DFT results

Formula, Symmetry, System, Method, Result
Na6MnTe4, P63mc, "(11-20) surface, ending in Na (out of NaTe) over Te (out of NaTe) and Na, from the bulk band edges", r²SCAN+rVV10, ionization potential 3.8 eV
LaPt5, P6/mmm, "(10-10) surface, ending in Pt over 2 Pt", r²SCAN, work function 5.5 eV